Simulation summary

a 4-atom Mg cluster on monolayer 1T-HfS2 (lowest heaped or upright form) was studied in r2SCAN+rVV10, where its closest Mg···Mg contact within the cluster equals 2.87 Å, its min. distance to a surface sulfur atom equals 2.48 Å, its Hirshfeld-partitioned net spin moment on the supported cluster equals 0.7 μ_B and its adhesion energy relative to the free cluster frozen in its supported geometry (positive = bound) equals 4.56 eV. Within DFT-PBEsol, a 2-atom Mg cluster on θ-TaN(0001), with a full layer of NH in the places of the next N (lowest flat-lying form) (remark: an idealized termination) is found to have a closest Mg···Mg contact within the cluster of 2.95 Å, a min. distance to a surface nitrogen atom of 2.07 Å, a cluster charge by Bader (QTAIM) partitioning of 2.35 e, a Hirshfeld-partitioned net spin moment on the supported cluster of 0.0 μ_B and an adhesion energy relative to the free cluster frozen in its supported geometry (positive = bound) of 3.24 eV. Within r2SCAN+rVV10, Mg_n (n = 4) on bare rutile-phase TiO2(110) (most favorable lying-down configuration) (remark: depends on the slab's thickness) is found to have a closest Mg···Mg contact within the cluster of 3.08 Å, a min. distance to a surface oxygen atom of 2.01 Å, a cluster charge by Bader (QTAIM) partitioning of 4.82 e, a Hirshfeld-partitioned net spin moment on the supported cluster of 0.8 μ_B and an adhesion energy relative to the free cluster frozen in its supported geometry (positive = bound) of 8.90 eV. a 3-atom Mg cluster on Co(0001) (lowest heaped or upright form) was studied in RPBE (remark: the program warned about an electronic state), where its closest Mg···Mg contact within the cluster equals 3.05 Å, its min. distance to a surface cobalt atom equals 2.65 Å, its cluster charge by Bader (QTAIM) partitioning equals 1.07 e, its Hirshfeld-partitioned net spin moment on the supported cluster equals 0.1 μ_B and its adhesion energy relative to the free cluster frozen in its supported geometry (positive = bound) equals 2.07 eV. Within r2SCAN+rVV10, a 5-atom Mg cluster on Ru(0001), with a full layer of H in fcc hollows (lowest flat-lying form) is found to have a closest Mg···Mg contact within the cluster of 2.95 Å, a min. distance to a surface hydrogen atom of 2.00 Å, a cluster charge by Bader (QTAIM) partitioning of 4.87 e, a Hirshfeld-partitioned net spin moment on the supported cluster of 0.0 μ_B and an adhesion energy relative to the free cluster frozen in its supported geometry (positive = bound) of 7.86 eV.